CPtSc₃ (No. 74) / r2SCAN / EFG V_zz (Pt) -18.8 ×10²¹ V/m² / quadrupole asymmetry parameter for platinum 0.61
Ba₂Ni₂Zn (No. 12) / r²SCAN+rVV10 / average net Bader charge per Ba atom 0.66 e / average net Bader charge per Ni atom -0.58 e / average net Bader charge per Zn atom -0.16 e
Mn3FeCo4 (P4/mmm) / r²SCAN with spin–orbit coupling / magnetic anisotropy energy density 0.14 MJ/m³ / E_MAE 0.0098 meV per magnetic atom / anisotropy field 0.16 T / magnetic hardness parameter κ 0.19 / theoretical (BH)_max 254 kJ/m³
Yb₃Ge₅/AlN(0001) stack / r2SCAN / energy per unit interface area 1.64 J m⁻²
Fe3Rh2Pd3 (Pmmm) / r²SCAN with spin–orbit coupling / magnetic anisotropy energy density 0.37 MJ/m³ / E_MAE 0.086 meV per magnetic atom / anisotropy field 0.68 T / magnetic hardness parameter κ 0.50 / theoretical (BH)_max 365 kJ/m³
Fe₄Si₃Ti (No. 123), p-type carriers / HSE06 with spin–orbit coupling / S at carrier concentration 1e+21 cm⁻³ and T = 900 K 105 μV K⁻¹
Au₄Si₂Sr₃ (No. 12) / r2SCAN / quadrupole asymmetry parameter for silicon 0.92
CsCuSe₄ (No. 19) / r²SCAN+rVV10 shifted to the HSE06 gap / direct absorption coefficient at 589 nm 15 per μm
Al₃Co₄Ge (No. 47) / r²SCAN with spin–orbit coupling / magnetic anisotropy energy density 0.020 MJ/m³ / E_MAE 0.0028 meV per magnetic atom
Al₃CoNi₂ (No. 123) / r²SCAN with spin–orbit coupling / orbital moment of Co for c-axis magnetisation 0.022 μB / orbital magnetic moment of cobalt with spins along the a axis 0.030 μB
IrO₄Ru (No. 65) / r2SCAN / mean spins by Hirshfeld partitioning (Ru) 0.67 μB
AuSn₄Te₅ (No. 139) / r²SCAN+rVV10 / EFG V_zz (Au) -4.12 ×10²¹ V/m² / quadrupole asymmetry parameter for gold 0.00 / modulus of the gold nuclear quadrupole coupling e²Qq/h 54.5 MHz / highest zero-field quadrupole resonance frequency of the Au nuclei 27.3 MHz
MnAuTe2 (R-3m), 197Au Mössbauer spectrum / r²SCAN+rVV10 / electric quadrupole splitting at the gold nucleus -4.35 mm/s / EFG V_zz (Au) -41.0 ×10²¹ V/m² / quadrupole asymmetry parameter for gold 0.00
Lu2TiO5 (Pnma), neutral Ti vacancy, Ti-rich / r2SCAN / unrelaxed defect formation energy 16.14 eV / total magnetic moment change ΔM 2 μB
AuCu₂Sc₈ (No. 12) / r2SCAN / quadrupole asymmetry parameter for copper 0.84 / EFG V_zz (Au) 10.0 ×10²¹ V/m² / quadrupole asymmetry parameter for gold 0.50
B₆O₁₂TeZn₄ (No. 217), for T = 600 K / r2SCAN / Γ_4ph as a percentage of Γ_total for heat-carrying phonons 14 / Wigner coherence term as a percentage of total κ_L 13
AlBa₂SbSe₅ (No. 36) / r²SCAN+rVV10 / RMS atomic displacement (Sb, a axis, 298 K) 0.135 Å / rms displacement u_rms of Sb along [010] at T = 298 K 0.111 Å / rms thermal displacement of Sb atoms parallel to c at 298 K 0.141 Å / RMS atomic displacement (Se, a axis, 298 K) 0.109 Å / rms displacement u_rms of Se along [010] at T = 298 K 0.116 Å / rms thermal displacement of Se atoms parallel to c at 298 K 0.116 Å
3R-WS2 (R3m), W vacancy / HSE06 (remark: further charges may be stable) / acceptor ionization energy (0/-1) 0.26 eV / (0/-1) level's depth below the conduction band minimum 1.35 eV / (-1/-2) level relative to the valence band maximum 0.78 eV / (-1/-2) level's depth below the conduction band minimum 0.83 eV / (-2/-3) level relative to the valence band maximum 1.28 eV / (-2/-3) level's depth below the conduction band minimum 0.32 eV
Ba₂CoN₂ (No. 139) / r2SCAN / conduction-band effective mass 2.00 m_e
AuRhSnS3 (Cmcm), 197Au Mössbauer spectrum / r2SCAN / electric quadrupole splitting at the gold nucleus -3.67 mm/s / EFG V_zz (Au) -30.2 ×10²¹ V/m² / quadrupole asymmetry parameter for gold 0.96
H₆K₂O₆Os (No. 2) / r2SCAN / hole eff. mass (4° from c) 2.6 m_e / m_h* at 17° from [1−10] 12 m_e / m_h* at 22° from [11−1] 31 m_e
I₈LiV₃ (No. 166) / HSE06 / theoretical band gap 0.79 eV
Mg2Ir5ZnB2 (P4/mbm) / r2SCAN / ε′(633 nm) -1.0
IrMnRh₆ (No. 123) / r2SCAN / modulus of the iridium nuclear quadrupole coupling e²Qq/h 105 MHz / highest zero-field quadrupole resonance frequency of the Ir nuclei 53.4 MHz